First-principles data

- the reaction Ru(cymene)(chd)* + O* → Ru(cyclo[CH2CHCHCHCHCH])(cymene)* + OH* on Ru(10-15), chd: 1,3-cyclohexadiene, cymene: p-cymene: rev-vdW-DF2 (remark: the barrier may be far too high, as the path may not begin at the reactant's lowest pose) C-H distance in the transition state (breaking bond) 1.42 Å, H-O distance in the transition state (forming bond) 1.36 Å, magnitude of the transition state's imaginary frequency (rigid slab) 1434 cm-1, net Bader charge on the adsorbate in the transition state -1.35 e, zero-point correction to the forward barrier -0.16 eV